SG4 gives Ag3PSe4 in P-43m a density of states within about 0.2 eV of the Fermi energy of 0.177 states/eV per atom, a modulus of rigidity (Hill average) of 10.18 GPa, a VRH Young's modulus of 28.80 GPa, a C11 of 64.38 GPa, a C12 of 52.19 GPa and a C44 of 14.36 GPa. LDA gives NiPd2Sn in P4/mmm (remark: doubtful: the average over energy may be far from the value at the Fermi level itself, and can even change the other way) a density of states within about 0.2 eV of the Fermi energy of 0.462 states/eV per atom.